Calculated properties

## Cu3TaTe2Se2 (Cmm2)
WC results
remark: doubtful: it includes the strain energy of another functional's geometry
E_mix (ref. Cu3TaTe4 and Cu3TaSe4, both P-43m): 1.314 meV per atom